Computed values

InGaZnO4 (amorphous, quench rate = 270 K/ps), O atom (bonded to 1 In, 1 Ga and 1 Zn; 3.49 Å from the defect) at an O vacancy holding one H (charge -1; as H on metal; the missing O was bonded to 2 In, 1 Ga and 1 Zn; nearest metals In at 1.9 Å, Ga at 1.9 Å, Zn at 2.0 Å, In at 2.7 Å and Ga at 3.6 Å) by LAK on r2SCAN geometries (remark: such values missed their lab check; a learned potential made the glass; it may ionize in a larger cell; metals trap two of the electrons, and in HSE06 such forms are almost never as stable as charge +1) -> NQCC C_Q for ¹⁷O 5.21 MHz
amorphous indium-zinc oxide (1:1 In:Zn), O atom (of a hydroxyl; neighbours In at 2.14 Å (which has 6 O), In at 2.19 Å (6 O), In at 2.39 Å (6 O); H at 0.989 Å; 0.99 Å from the defect) at an O vacancy holding two H (charge +2; as one H on metal and a hydroxyl; the missing O was bonded to 4 In; nearest metals In at 2.0 Å, In at 2.1 Å, In at 2.4 Å, In at 2.6 Å and In at 3.5 Å) by HSE06 on r2SCAN geometries (remark: such values missed their lab check; a learned potential made the glass) -> NQCC C_Q for ¹⁷O -4.80 MHz, asymmetry parameter of the nuclear quadrupole interaction 0.67